DFT results

ordered MgPbTe0.5S0.5Se (P-1, No. 2) by DFT (LDA) (remark: doubtful: it includes the strain energy of another functional's geometry) -> mixing energy relative to MgPbSSe and MgPbTeSe in the C2/m structure 31.18 meV atom⁻¹
InSiTe3 (P-31m), Be substituting for Te, 1 in 18 by HSE06+D3(BJ) (remark: doubtful: it includes the strain energy of another functional's geometry) -> ΔE_sub 2.86 eV
SnCsSb (C2/m, No. 12), neutral antimony monovacancy (V_Sb), 36-atom simulation cell by DFT (r2SCAN) -> DOS near EF (about ±0.4 eV) 0.180 states/eV per atom
TiSc2B6 (P-31m, No. 162), lutetium-on-scandium substitution (Lu_Sc), site fraction 1/12 by hybrid DFT (HSE06) -> DOS near EF (about ±0.4 eV) 0.215 states/eV per atom